Calculated properties

With r2SCAN, we obtain for the (0001) surface of VMo6 in R-3m (6.3 Å film) a surface energy of 3.30 J/m2. Calculations on Ir2Co3Ag in Pmm2 with PBEsol yield a volume of 12.8 Å³/atom. Calculations on the neutral W vacancy in WUB4 in No. 65 (calculated in a cell of 24 atoms) with LDA yield a density of states within about 0.4 eV of the Fermi level of 0.845 states/eV per atom and a largest spin moment on one atom of 0.000 μB. With PBEsol, we obtain for Zn4CdSSe4 in No. 119 a hole mass (harmonic mean over directions) of 0.235 m_e, a shear modulus (Hill average) of 25.86 GPa, a Young's modulus (Hill average) of 68.43 GPa, an elastic constant C11 of 106.1 GPa and an elastic constant C12 of 32.65 GPa.